{"formula": "initially clean MgO(100) in which O is replaced by 2 Cl, 0.7 per square nanometre", "case": "recoil ejection of MgCl from the surface, 15.18 eV outward normal kick, whole MgCl moiety with shared ligands, anchored by 4 Mg-O and 3 Cl-Mg bonds, Mg 2.45 Å below the highest atom, 1.41 nm² cell, 0 K, 1 trajectory", "xc": "r2SCAN molecular dynamics", "maximum restoring force on MgCl [eV/Å]": 4.30, "MgCl height relative to its initial position at maximum force [Å]": 1.48, "polar emission angle of MgCl on clearing the surface [degrees]": 50, "lateral kinetic energy of MgCl as it clears the surface [eV]": 0.96, "rotation-vibration kinetic energy of the MgCl fragment as it breaks free of the surface [eV]": 1.76, "kinetic energy of the substrate when the MgCl group clears the surface [eV]": 1.16}